Computed values

r2SCAN predicts that the F_O–Hᵢ center in α-quartz SiO₂ (charge state 0) has a Bader atomic charge at a single O site (distance to defect centre: 4.3 Å) of -1.62 e, a mean Bader charge on 2 O atoms at 4.4 Å from the defect centre of -1.61 e, a Bader atomic charge at a single Si site (distance to defect centre: 4.6 Å) of 3.23 e and a Bader atomic charge at a single Si site (distance to defect centre: 4.9 Å) of 3.23 e.
LAK on r²SCAN geometries predicts that Mo-doped ZnO (P63mc, 2.08% of Zn sites substituted, 8.8×10²⁰ cm⁻³) (periodic dopants in the neutral charge state, lattice vectors of the r2SCAN-relaxed undoped host, spin-orbit effects omitted) (remark: not checked against measurements) has a mean energy of the second-lowest minority-spin Mo d level in the conduction band (above the valence band edge) of 3.81 eV, a bottom of the second-lowest minority-spin Mo d level in the conduction band (above the valence band edge) of 3.33 eV, a top of the second-lowest minority-spin Mo d level in the conduction band (above the valence band edge) of 4.42 eV, a filling of the second-lowest minority-spin Mo d level in the conduction band of 0.0 % and a share on Mo of the second-lowest minority-spin Mo d level in the conduction band of 57 %.
RPBE ΔSCF on r²SCAN+rVV10 geometries gives a surface Ru atom (bonded to 9 Ru, and to Cl and W of the adsorbate; 0.1 Å above the adsorbate-free surface's top heavy atom) beside reacted WOCl4 (split into Cl3OW (on Ru) and Cl (on Ru)) on bare Ru(0001) (coverage 0.99 per nm²) (remark: its lab check passed, but had no case like this; other products may be lower) a Ru 3d5/2 core-level binding energy relative to E_F (calibrated against one experimental peak) of 279.78 eV and a XPS chemical shift of Ru 3d5/2 from the substrate component of -0.22 eV.
B2GP-PLYP-D3(BJ)//ωB97X-D3(BJ) predicts that the dissociative attachment of a free electron to TaCl₄(O₂CH) (gas phase, products TaCl₃(O₂CH)⁻ and Cl) (remark: not checked against measurements; a ground state's spin is unsure) has a reaction threshold energy from thermochemistry at 0 K of 2.36 eV.
PBEsol ΔSCF on r²SCAN+rVV10 geometries gives an O atom (bonded to C and Hf, and to Hf of the surface; one of 2 alike) of intact adsorbed Hf(OMe)4 on OH-terminated m-HfO₂(1̄11) (terminal OH: 2.3 nm⁻², bridging OH: 2.3 nm⁻²) (at a coverage of 0.76/nm²) (remark: not checked against measurements; a bond of the surface opens) an O 1s core-level shift (CLS) from the O with bonded neighbors C and Hf in an isolated Hf(OMe)4 molecule of -0.41 eV.
r²SCAN+SOC + Boltzmann transport with a constant relaxation time predicts that Lu7Te (Cmcm) (r2SCAN structure, axes a < b < c) (remark: the same calculation in r2SCAN missed its lab check on Hall coefficients for a constant mean free path; a lower, magnetic state may exist; so anisotropic that a polycrystal's value can lie far from the mean) has an initial slope dρ_H/dB of the ordinary Hall resistivity for B ∥ a at 295 K (negative if electron-like) of -24.1 ×10⁻¹⁰ m³/C, a normal Hall coefficient at 295 K (low field along b, negative for n-type conduction) of 0.705 ×10⁻¹⁰ m³/C, an ordinary Hall resistivity per unit field ρ_H/B at 295 K for weak B along c (negative for electron-like conduction) of -4.74 ×10⁻¹⁰ m³/C and an ordinary Hall effect (OHE) coefficient averaged over orientations at 295 K (weak field, negative for electrons) of -9.38 ×10⁻¹⁰ m³/C.
r²SCAN-D4/SMD//B3LYP-D4 with 12 explicit outer waters gives the ionization of neutral VOF₂(OH)(H₂O)₂ in water yielding the VO₂F₂⁻ anion, H⁺ and 2 H₂O (remark: the same calculation in ωB97M-V/SMD missed its lab check; the method's mean absolute error on like measurements is 2.6 log units; a species may have a lower form) a dissociation constant (pKa, 25 °C) of 0.1.
HSE06 predicts that Nb_W in 2H-WSe₂ (remark: this method missed its lab check) has a most positive stable charge state of 0.00 e and a lowest stable charge state of -1 e.